Within PBEsol+DMFT, Al4FeGa2Sc2 (space group I4/mmm) is found to have a largest lasting moment of a d shell in the paramagnet of 0.395 μB, a largest instantaneous moment of a d shell of 1.652 μB and a mass enhancement of the quasiparticles of 1.191.

Mn3NP (space group Cmcm) was studied in PBEsol+DMFT, where its largest lasting moment of a d shell in the paramagnet equals 1.802 μB and its largest instantaneous moment of a d shell equals 2.536 μB.

Fe2CoGe (space group P4/mmm) was studied in PBEsol+DMFT, where its largest lasting moment of a d shell in the paramagnet equals 1.700 μB and its largest instantaneous moment of a d shell equals 2.261 μB.

Sc4RhCu2In (space group R-3m) was studied in PBEsol+DMFT, where its largest lasting moment of a d shell in the paramagnet equals 0.015 μB, its largest instantaneous moment of a d shell equals 1.183 μB and its mass enhancement of the quasiparticles equals 1.004.

Co5Pt6Si (space group Cmmm) was studied in PBEsol+DMFT, where its largest lasting moment of a d shell in the paramagnet equals 1.633 μB, its largest instantaneous moment of a d shell equals 1.913 μB and its mass enhancement of the quasiparticles equals 4.178.

TiRuAs (space group P-62m) was studied in PBEsol+DMFT, where its largest lasting moment of a d shell in the paramagnet equals 0.143 μB, its largest instantaneous moment of a d shell equals 1.597 μB and its mass enhancement of the quasiparticles equals 1.184.

Within PBEsol+DMFT, Pd6SbTe2 (space group I4mm) (+0.5% biaxial strain in the (001) plane) is found to have a largest lasting moment of a d shell in the paramagnet of 0.026 μB, a largest instantaneous moment of a d shell of 0.721 μB and a mass enhancement of the quasiparticles of 1.039.

CrN3Ti2 (space group I4/mmm) (-2.25% biaxial strain in the (001) plane) was studied in PBEsol+DMFT, where its largest lasting moment of a d shell in the paramagnet equals 1.501 μB and its largest instantaneous moment of a d shell equals 2.203 μB.